compound	symmetry	system	method	remark	result
ZrN	-	(10-10) film, about 8 Å thick, with Ta for the outermost Zr	PBE	-	average nearest-neighbor distance 2.204 Å; thickness d from the bottommost to the topmost atom 6.661 Å; d<sub>NN</sub> between a substituted site and the rest of the film 2.135 Å
TiMoN2	-	(10-10) film, about 7 Å thick, with As for the outermost N	PBEsol	-	average nearest-neighbor distance 2.169 Å; thickness d from the bottommost to the topmost atom 8.229 Å; d<sub>NN</sub> between a substituted site and the rest of the film 2.634 Å
W2Mo2S7Se	Pm	sheet, 1 layer	PBE+D3(BJ)	-	average nearest-neighbor distance 2.414 Å; thickness d from the bottommost to the topmost atom 3.352 Å; a-axis length 3.171 Å; unit-cell edge length b 10.98 Å
TiSi	-	(100) film, about 10 Å thick, with V for the outermost Si	PBEsol	doubtful	average nearest-neighbor distance 2.309 Å; d<sub>NN</sub> between a substituted site and the rest of the film 1.918 Å